Simulation summary

With ωB97X-D3(BJ), we obtain for the reactant complex of the gas-phase protolysis Ti(N(CH3)2)2Cl2 + N2H4 → Ti(N(CH3)2)2(NH2NH)Cl + HCl (singlet) a Ti-Cl distance (bond that the reaction breaks) of 2.31 Å, a Ti-Cl Mayer bond order (bond that the reaction breaks) of 0.93, a H-N distance (bond that the reaction breaks) of 1.02 Å, a H-N Mayer bond order (bond that the reaction breaks) of 0.98, a Ti-N distance (bond that the reaction forms) of 2.36 Å and a Ti-N Mayer bond order (bond that the reaction forms) of 0.34.
Calculations on the saddle point for the gas-phase Ti(CH3O)2Cl2 + CH3OH → Ti(CH3O)3Cl + HCl protonolysis reaction (singlet path) with ωB97X-D3(BJ) yield a Ti-Cl distance (breaking bond) of 3.12 Å, a Ti-Cl Mayer bond order (breaking bond) of 0.26, a H-O distance (breaking bond) of 1.22 Å, a H-O Mayer bond order (breaking bond) of 0.40, a Ti-O distance (forming bond) of 1.92 Å and a Ti-O Mayer bond order (forming bond) of 0.65.
Calculations on the transition state of the gas-phase protolysis TiCl4 + PH3 → Ti(PH2)Cl3 + HCl (singlet path) with ωB97X-D3(BJ) yield a Ti-Cl distance (breaking bond) of 2.59 Å, a Ti-Cl Mayer bond order (breaking bond) of 0.52, a H-P distance (breaking bond) of 1.74 Å, a H-P Mayer bond order (breaking bond) of 0.40, a Ti-P distance (forming bond) of 2.49 Å and a Ti-P Mayer bond order (forming bond) of 0.89.